Calculated properties

According to rev-vdW-DF2, MoO(OH)* on tetragonal MoSi2(110) (Mo/Si termination) has a shortest bond from adsorbate Mo to surface Si of 2.38 Å, a shortest bond from adsorbate Mo to surface Mo of 2.86 Å, a shortest bond from adsorbate O to surface Mo of 2.08 Å, a longest Mo-O bond length within the adsorbate of 2.01 Å and a O-H bond length within the adsorbate of 0.97 Å.